DFT results

Cd$_3$Zn$_2$SeTe$_4$ in #22 by r²SCAN -> volume per atom 31.2 Å^3/atom
(1 0 0) MgPbO$_2$ surface in #129, 6.0 Å thin film by HSE06@PBE -> theoretical E$_{gap}$ 2.61 eV
HfZrSi$_2$O$_8$ in #119, Bi$_{\mathrm{Si}}$ defect (site 1 of 2), substitution level 1/6 by RPBE -> M$_{tot}$ per cell 1 μB, largest local magnetic moment (spin contribution) 0.288 μB
TaWTe$_4$ in #187, I$_{\mathrm{Te}}$ defect (next to 3 W), 6.25% I doping by rev-vdW-DF2 (remark: doubtful: the cells may differ in a second way, such as a distortion that only some of them made, so their differences needn't come from the stated change) -> density of states within about 0.4 eV of the Fermi energy 0.465 states/eV per atom
WTiC$_2$ in #187 by MACE-MPA-0 (machine-learned potential) -> volume per atom 12.0 Å^3/atom
Si5C4Ge in Cm, Bi substituting for Si (site 2 of 5), 1 in 15 by GGA-PBE -> a-axis lattice constant 11.00 Å, b 3.249 Å, lattice parameter c 8.051 Å, average nearest-neighbor distance at the 3-coordinate dopant site 2.313 Å, per-atom volume change ΔV/V$_0$ 4.489 %
MoSSe in #8, 2D sheet, layer count 4 by r2SCAN+D3(BJ) (remark: doubtful) -> electron affinity 4.27 eV
LiCuHgI$_4$ in #16 by GGA-PBE (remark: doubtful) -> static dielectric constant 9.3